DFT results

transition-state theory on optB88-vdW//r2SCAN+rVV10 (no better than guessing on published processes) run on clean W(110) surface versus an a-HfO2 surface with 6.7 OH groups per nm², initial uptake of tetrakis(dimethylamido)hafnium after the inhibitor iodoethane (100 Pa; a full layer wherever it stays), precursor at 10 Pa (remark: r2SCAN+rVV10 missed its lab check on sticking probabilities; first steps on ideal surfaces, not a film's selectivity; one patch of a glass that a learned potential made; this approach missed its lab check on selectivity; uptake on HfO2 may be too high; uptake on W(110) may be too high) finished: log10 of the uptake rate on W(110) over that on HfO2 (250 °C) = -12.0